DFT results

We ran r2SCAN meta-GGA on a (10$\bar{1}$0)-oriented surface of hexagonal CZnZr$_{2}$ in P6$_{3}$/mmc and found that its surface energy is 1.4 J/m².

We ran HSE06 hybrid DFT on orthorhombic AgGaS$_{5}$Zn$_{3}$ in C222$_{1}$ and found that its computed least direct gap is 2.78 eV.

We ran the RPA on the spins' coupling (on r2SCAN+U's orbitals) on orthorhombic CrFeMgO$_{4}$ in Imma and found that its lead of parallel spins by the RPA is -34 meV per magnetic atom.

We ran diffusion Monte Carlo on cohesion (with LDA's fixed nodes) on zinc-blende BeS in F-43m and found that its cohesive energy by diffusion Monte Carlo is 4.41 eV per atom. Measurements on BeS (F-43m) find a cohesive energy of 199.7 kcal/mol, or 4.33 eV per atom.